[r2SCAN] rhombohedral ZnCN2 (R-3m, rhombohedral), (11-20) slab, thickness t = 9.7 Å: E_vac − E_CBM = 3.34 eV
[HSE06] orthorhombic ordered Cs0.2Rb0.8Br (Immm, orthorhombic), (0 1 0) slab, thickness t = 10.4 Å: E_vac − E_CBM = 1.23 eV
[optB86b-vdW] rhombohedral Na2PtI6 (R-3, rhombohedral), isolated sheet, thickness 1 layer: E_vac − E_CBM = 4.98 eV
[LDA] orthorhombic CuNiSbS3 (P2_12_12_1, orthorhombic), (0 1 0) slab, thickness t = 7.4 Å: E_vac − E_CBM = 5.23 eV
[rev-vdW-DF2] orthorhombic PdS2, isolated sheet, 2L: E_vac − E_CBM = 4.68 eV
[PBEsol] Ca2Ni3O8 (C2/m), (110) surface, 10.0 Å film: E_vac − E_CBM = 5.00 eV
[HSE12] monoclinic Sn2PtS6 (C2/m, monoclinic), isolated sheet, thickness 1 layer: E_vac − E_CBM = 4.43 eV
[r2SCAN] monoclinic SrScCuTe3 (P2_1/m, monoclinic), (0 1 0) slab, thickness t = 4.2 Å: E_vac − E_CBM = 3.31 eV
[LDA] tetragonal AuInTe2 (I-42m, tetragonal), (0 0 1) slab, thickness t = 20.7 Å (remark: doubtful: the cell may not be fully relaxed): E_vac − E_CBM = 4.67 eV
[PBEsol] monoclinic Pb3S2Te (C2/c, monoclinic), (0 1 0) slab, thickness t = 13.0 Å: E_vac − E_CBM = 3.96 eV
[PBEsol] Bi2O2Se (C2/c), (001) surface, 8.6 Å film: E_vac − E_CBM = 4.06 eV
[vdW-DF-C09] triclinic AlIn2Se3 (P1, triclinic), isolated sheet, 2L: E_vac − E_CBM = 4.07 eV